Calculated properties

With r2SCAN, we obtain for CePt2Au3 [Imm2] a theoretical band gap of 0.0 eV.

With r2SCAN, we obtain for Cu₅In [P-62m, No. 189] a magnetic moment of 0.0 μB per atom.